r2SCAN + Landauer transport predicts that phosphorus substituted for silicon at the (011) twin boundary in MnP-structured NiSi (1.51 solute atoms/nm²) (remark: this method missed its lab check on pure metals' clean boundaries; may not be converged) has an impurity-induced excess boundary resistance (resistance × area) of -0.040 fΩ m², a RA product of 1.80 fΩ m², a mean electron reflection probability of 50.3 % and a conductance per area from the Landauer formula of 0.2797 ×10¹⁵ S/m².

RPBE//rev-vdW-DF2 predicts that OCHNCHO* + O* -> OCHNCO* + OH* on Cu (111) (remark: not checked against measurements) has a reaction energy E_rxn, non-interacting separate adsorbates of 0.43 eV.

HSE06-D3(BJ)//r2SCAN+rVV10 predicts that the reaction HfCl4 → HfCl3* + Cl* at a full inhibitor layer of butanethiol (bound by BuSH + OH* → C4H9S* + H2O; 5.6 per nm²) on native copper oxide modeled as Cu2O(100) with 5.6 bridging OH nm⁻² (1.43 nm² of surface per supercell) (remark: not checked against measurements; from a constrained structure, not a true saddle) has a transition-state energy relative to the separated reactants of 3.21 eV, a transition-state energy relative to the adsorbed state of 3.60 eV and a transition-state destabilization by the inhibitor (positive if raised), inhibited minus uninhibited surface at their respective best sites of 4.49 eV.

r2SCAN ΔSCF on r2SCAN+rVV10 geometries gives an N atom (bonded to 2 C and Si) of intact adsorbed SiH(NMe2)3 on adsorbate-free Si(100) with buckled Si-Si dimers in a p(2×2) arrangement (0.85 nm⁻² coverage) (remark: not checked against measurements; at best metastable, as a reacted form is lower) a N 1s core-level shift relative to N bonded to 2 C and Si in gas-phase SiH(NMe2)3 of 1.67 eV, a N 1s BE shift (initial-state only, vs. N bound to 2 C and Si in (Me2N)3SiH gas) of 2.99 eV and a final-state (screening) part of the N 1s shift (relative to N bonded to 2 C and Si in gaseous SiH(NMe2)3) of -1.32 eV.

HSE06 + transition-state theory with r2SCAN prefactors gives a-In2O3:H_i (model 2 (180 atoms/cell)) (remark: a learned potential made the glass; the activation energy is too high, to judge by measurements) a log D (base 10, D in cm²/s) for the +1 charge state at 100 °C of -17.7, a log D (base 10, D in cm²/s) for the +1 charge state at 200 °C of -14.3, a log D (base 10, D in cm²/s) for the +1 charge state at 300 °C of -12.1 and a log D (base 10, D in cm²/s) for the +1 charge state at 400 °C of -10.6.

hybrid DFT (HSE06) predicts that a platinum-on-silicon substitution in β-Si3N4 (space group P6_3/m) (charge -3, spin 1/2, about C1 symmetry, nucleus: N with 2 Si at 1.64 to 1.67 Å and 1 Pt at 2.00 Å, 2.0 Å from the atom with the most spin) has a PAW-sphere p spin population of the atom of 0.014 electrons.

DD-RSH-CAM predicts that a fluorine-on-selenium substitution in As2Se3 (space group C2/m) (4i site, CN = 3 (As), mean d = 2.64 Å) has a F–As nearest-neighbour bond length for charge +1 of 1.76 Å, a distance of the F atom from the lattice site, charge +1 of 0.90 Å, a F–As nearest-neighbour bond length for charge -1 of 1.78 Å and a distance of the F atom from the lattice site, charge -1 of 1.04 Å.

PBE0-D3(BJ)//ωB97X-D3(BJ) predicts that gaseous Se(OMe)⁺ (triplet, cation of: methoxoselenium) (remark: the singlet is spin-contaminated, so the true gap is probably about twice this) has an E_el(S = 0) − E_el(S = 1) of 0.27 eV.

DD-PBE0 predicts that one added water molecule (whole or as two hydroxyls) in amorphous In-Ga-Zn oxide (In:Ga:Zn = 1:2:1) (at a site beside a void where it rests at charge 0 as two hydroxyls, with O bonded to Ga at 1.88 Å, Ga at 1.90 Å, and O bonded to Ga at 1.98 Å, Ga at 2.00 Å) (remark: a learned potential made the glass; not checked against measurements, and a related check on crystals missed; one site in one model) has a total energy of the two-hydroxyl configuration minus that of the molecular configuration of -0.58 eV.

rev-vdW-DF2//r2SCAN+rVV10 gives the reaction MoCl5 → MoCl4* + Cl* at a full inhibitor layer of acetylacetone (enol) (bound by Hacac + OH* → C5H7O2* + H2O; 2.8 per nm²), less one molecule per cell, on OH-terminated wz-CoO(0001), 5.7 bridge-bonded OH per nm², a model for cobalt's native oxide (1.40 nm² of surface per supercell) (remark: not checked against measurements; its electronic state is in doubt; this method nearly closes the oxide's gap) a transition-state energy relative to the adsorbed state of 0.92 eV.

optB88-vdW//rev-vdW-DF2 predicts that the reaction MoH2(EtCp)2(g) + 9 CH3OH(g) → Mo(s) + 9 CO(g) + 14 CH4(g) (remark: this method missed its lab check, putting depositions too far uphill) has a ΔE_el for the reaction of -0.61 eV, a Gibbs reaction energy at 200 °C, all gases at 1 bar each of -10.59 eV, a Gibbs reaction energy at 300 °C, all gases at 1 bar each of -12.40 eV and a Gibbs reaction energy at 400 °C, all gases at 1 bar each of -14.19 eV.

r2SCAN-D4//ωB97X-D3(BJ) gives gaseous InH2Br (name: bromodihydridoindium) (remark: not checked against measurements) a VIE of 9.90 eV, an adiabatic ionization energy (AIE) of 9.75 eV, an EA_v of 0.61 eV, an adiabatic electron affinity EA_ad of 1.22 eV and an anion VDE of 2.04 eV.

LAK predicts that Ni2NbAl (space group Fm-3m) (at the r2SCAN equilibrium geometry) (remark: the lattice has imaginary phonons at 295 K in one or more functionals) has a resistivity–mean free path product, constant-λ approximation of 12.6 ×10⁻¹⁶ Ω m².

DFT (r2SCAN) gives an O atom (bonded to 1 Ga and 3 Zn; 3.02 Å from the defect) at interstitial H (charge -1; as H on metal; nearest metals Zn at 1.6 Å, Zn at 1.6 Å, In at 2.7 Å, Zn at 3.1 Å and Zn at 3.2 Å) in non-crystalline In–Ga–Zn oxide with [In]:[Ga]:[Zn] = 1:3:6 (remark: such values missed their lab check; a learned potential made the glass; usually not the lowest form at this charge; includes a lasting rearrangement of the glass) a ¹⁷O NMR quadrupolar coupling parameter C_Q of 3.30 MHz and an electric-field-gradient (EFG) asymmetry η of 0.64.

r2SCAN ΔSCF predicts that a Ga atom (neighbours O at 1.78, 1.94 and 1.95 Å; H at 1.54 Å; nearest metal Ga at 3.08 Å; 1.54 Å from the defect) at interstitial H (charge -1; as H on metal; nearest metals Ga at 1.5 Å, Ga at 1.9 Å, Ga at 3.1 Å, Ga at 3.6 Å and In at 3.8 Å) in non-crystalline In–Ga–Zn oxide with [In]:[Ga]:[Zn] = 2:3:1 (remark: not checked against measurements; a learned potential made the glass; usually not the lowest form at this charge; includes a lasting rearrangement of the glass; without the cell's charged background, about 0.2 eV higher per unit of positive charge) has a ΔE_B(Ga 2p) with respect to the pristine-film Ga average of -0.10 eV.

HSE06-D3(BJ)//r2SCAN+rVV10 gives the reaction Sr* + F* + Hacnac(g) → Sr(acnac)* + HF(g) (acnac = 4-iminopent-2-en-2-olate) at a top Sr atom (originally bonded to 7 F) on (111) SrF2 surface (periodic surface cell, 1.29 nm² in area) (remark: not checked against measurements) a reaction energy of ligand uptake of 0.73 eV.